Computed values

bixbyite scandium oxide, Cu on the Sc site, Wyckoff 8a site, 6-fold coordinated by O, mean neighbour distance 2.12 Å; hybrid DFT (HSE06) (remark: less sure for a partly filled d or f shell; a charge may not be stable; the host's gap may be too narrow; this method missed its lab check); transition level above valence band (+1/0) 0.36 eV; transition level below conduction band (+1/0) 5.35 eV
β-Si3N4 in P63/m, As on N's site, on the N site with 3 Si neighbours at a mean 1.73 Å, net spin 0 μB at charge +2 and 1 μB at charge +1; hybrid DFT (HSE06) (remark: one charge is never the lowest (negative U)); transition level above valence band (+2/+1) 1.69 eV; transition level below conduction band (+2/+1) 4.07 eV